We ran PW91 on HfZrO4 (P-4m2, no. 115) and found that its calculated energy gap is 4.2 eV. We ran DFT (LDA) on LiMnS2 (C2/m) (remark: not the ground state) and found that its magnetic moment per atom is 0.0 μB/atom.